{"compound": "orthorhombic Al2GaBAs4", "space_group": "Pmm2, orthorhombic", "method": "HSE", "ρ_calc [g/cm3]": 4.423, "nearest-neighbor distance averaged over all atoms [Å]": 2.277, "lattice parameter along the a axis [Å]": 3.829, "lattice parameter b [Å]": 7.715, "lattice parameter c [Å]": 5.519, "mean bond length at the Al site for 4-fold coordination [Å]": 2.431}
{"compound": "tetragonal ThNBr", "space_group": "P4/nmm, tetragonal", "system": "-1% biaxial strain parallel to (001)", "method": "LDA", "remark": "doubtful: it relaxed to a cell whose proportions differ from the given one's by over 8%", "softest optical mode frequency at q = 0 (negative if unstable) [cm^-1]": 87.44}